compound; system; functional; result
gaseous C2H5F; name: fluoroethane; ωB97M-V without VV10//ωB97X-D3(BJ); "net dipole moment 1.96 D; rotationally averaged electronic polarisability in the static limit 4.34 Å3"
gaseous Ga(C9H11F6N2O)(Me)2 (C9H11F6N2O has SMILES CN(C)CCN=C(C=C([O-])C(F)(F)F)C(F)(F)F); from the crystal with space group P21/c, 4 formula units per primitive cell, hypothetical packing copied from the In analogue, an ordered model of a disordered crystal; rev-vdW-DF2; "permanent electric dipole moment (μ) 6.96 D; lowest normal-mode frequency (harmonic) 19 cm⁻¹; ⟨Ga–O⟩ 2.126 Å; ⟨Ga–N⟩ 2.248 Å; ⟨Ga–C⟩ 1.973 Å"
gaseous MgHCl; name: chlorohydridomagnesium; ωB97M-V without VV10//ωB97X-D3(BJ); net dipole moment 1.54 D
beryllium–niobium neutral-atom pair in isolation; lowest electronic state found, positive when Nb carries the partial positive charge; scalar-relativistic r2SCAN; "dipole moment with the atoms 0.1 Å apart 0.59 D; dipole moment with the atoms 0.125 Å apart 0.53 D; dipole moment with the atoms 0.15 Å apart 0.51 D; dipole moment with the atoms 0.2 Å apart 0.53 D; dipole moment with the atoms 0.25 Å apart 0.61 D; dipole moment with the atoms 0.3 Å apart 0.62 D"